Computed values

Crystal; Symmetry; Case; Theory; Remark; Result; measured
chalcopyrite ZnSiAs2; I-42d; Hf substituting for Zn, 25% Hf; DD-PBE0; doubtful: a hybrid seldom loses a moment, so this one has probably kept a false state from its start; "computed largest eigenvalue gap in the neighborhood of the Fermi level 0.984 eV; computed E_LUMO − E_HOMO 0.000 eV; cell spin magnetic moment 0.000 μ_B; largest local magnetic moment (spin contribution) 0.002 μ_B"; undoped ZnSiAs2 (chalcopyrite, I-42d): band gap = 1.7 eV (300 K, direct)
Co2Pt6Ni; #69; -; r²SCAN; -; "electronic DOS in a window of about ±0.2 eV centered on the Fermi energy 0.718 states/eV per atom; spin polarization near EF -51.54 %; largest local magnetic moment (spin contribution) 2.261 μ_B"; -